First-principles data

* gaseous Cu(hfac)(vtms), name: (hexafluoroacetylacetonato)(vinyltrimethylsilane)copper: G0W0@ωB97X-D3(BJ)//ωB97X-D3(BJ) (remark: not checked against measurements) binding energy of occupied level 37 (counted from the highest, with levels of like energy grouped) 24.4 eV, binding energy of occupied level 38 (counted from the highest, with levels of like energy grouped) 24.9 eV, binding energy of occupied level 39 (counted from the highest, with levels of like energy grouped) 25.3 eV, binding energy of occupied level 40 (counted from the highest, with levels of like energy grouped) 32.4 eV, binding energy of occupied level 41 (counted from the highest, with levels of like energy grouped) 38.1 eV, binding energy of occupied level 42 (counted from the highest, with levels of like energy grouped) 40.8 eV
* gaseous CoH(iPr-amd), name: (N,N'-diisopropylacetamidinato)hydridocobalt: G0W0@ωB97X-D3(BJ)//ωB97X-D3(BJ) (remark: not checked against measurements) binding energy of occupied level 37 (counted from the highest, with levels of like energy grouped) 17.5 eV, binding energy of occupied level 38 (counted from the highest, with levels of like energy grouped) 18.9 eV, binding energy of occupied level 39 (counted from the highest, with levels of like energy grouped) 20.2 eV, binding energy of occupied level 40 (counted from the highest, with levels of like energy grouped) 22.4 eV, binding energy of occupied level 41 (counted from the highest, with levels of like energy grouped) 23.6 eV, binding energy of occupied level 42 (counted from the highest, with levels of like energy grouped) 23.6 eV